DFT results

Experimentally, Ba4Ag3Ge20 (Pm-3n) has a = 10.847 Å (clathrate type I, 298 K). When the barium silver germanide Ba₄Ag₃Ge₂₀ (Pm-3n) is calculated with vdW-DF3-opt2, the a is 10.885 Å.